Simulation summary

compound	symmetry	system	method	remark	average volume per atom [A^3/atom]
Ba4AsI5	C2/m	-	rev-vdW-DF2	-	48.7
zirconium chromium nitride Zr2CrN	R-3m, no. 166	-	DFT-r2SCAN	-	16.8
barium tin sulfide Ba3SnS4	Pmm2, no. 25	under 8 GPa	DFT-PBEsol	-	25.1
lanthanum lutetium vanadium oxide LaLuV2O8	I-4m2, no. 119	-	PBEsol+U	-	13.9
ScAlN2	P-4m2	+2% biaxial strain in the (001) plane	DFT-r2SCAN	-	12.6
TlNbOBr4	C2, no. 5	under 3 GPa	rev-vdW-DF2	-	24.8
sodium silver rhodium chloride Na2AgRhCl6	R3, no. 146	-	PET-OMat-S+D3(BJ) (machine-learned potential)	doubtful: it relaxed to a cell whose proportions differ from the given one's by over 8%	23.4
Heusler MnFe2Ga	-	-	HSEsol	not the ground state; doubtful	13.5